First-principles data

r2SCAN, from the Fermi surface run on Mn₂Cu₄InSn (space group #166) finished: mean plasma frequency = 6.41 eV
r2SCAN+rVV10 run on RbYI₃ (space group #194) finished: energy of formation = -1.5 eV per atom